DFT results

Y3Mg3IrCu2 (P-62m)
functional: DFT-r2SCAN
g(EF): 0.90 per eV per atom